Formula	Symmetry	Method	Result
tetragonal cesium tin iodide (CsSnI₃)	P4/mbm	r2SCAN+rVV10	CBM effective mass 0.13 m_0
Hf4Ni15Sn	P4/mmm	DFT (r2SCAN)	computed band-gap energy 0.0 eV